We ran DFT-PBE on ZrPdGe2 (space group Pmc21) and found that its DOS near EF (about ±0.2 eV) is 0.505 states/eV per atom.
When LiRuIn2 (space group Fm-3m) is calculated with DFT (LDA), the DOS near EF (about ±0.2 eV) is 0.480 states/eV per atom and the ⟨vF⟩ is 6.592 10⁵ m/s.
We ran DFT-PBEsol on a two-dimensional (2D) nanosheet of FeCrO4 (+1.5% uniaxial strain in its plane, at right angles to a shortest lattice vector) and found that its DOS near EF (about ±0.2 eV) is 1.017 states/eV per atom, its spin polarization P close to the Fermi level is -18.34 %, its highest spin moment of any atom is 1.946 μB, its elastic strain energy is 1.144 meV per atom and its in-plane uniaxial stress (+ tensile, − compressive) is 1.515 N/m.
When PtReS4 (space group P2/m) is calculated with rev-vdW-DF2, the DOS near EF (about ±0.2 eV) is 0.551 states/eV per atom.
When shandite-type Co3In2S2 (+2.25% shear strain between [0001] and [11-20]) is calculated with BLYP, the DOS near EF (about ±0.2 eV) is 0.888 states/eV per atom, the elastic strain energy is 0.935 meV per atom and the shear stress τ is 0.773 GPa.
When a two-dimensional (2D) nanosheet of Hf2ZrTaSe8 (+1% uniaxial strain in its plane, at right angles to a shortest lattice vector, other dimensions held) is calculated with WC, the DOS near EF (about ±0.2 eV) is 0.312 states/eV per atom.
When B4N3As (space group Imm2) is calculated with GFN1-xTB (tight binding) (remark: doubtful: it relaxed to a cell whose proportions differ from the given one's by over 8%), the DOS near EF (about ±0.2 eV) is 0.132 states/eV per atom.
When ZrCd2 (space group Fd-3m) (on the lattice of ZrZn2) is calculated with DFT (LDA), the DOS near EF (about ±0.2 eV) is 1.192 states/eV per atom.